Computed values

Ga2GeLa4Si5 (C2, #5)
functional: DFT-r2SCAN
average nearest-neighbor distance around Si (CN = 3): 2.420 Å
average nearest-neighbor distance around Ge (CN = 3): 2.496 Å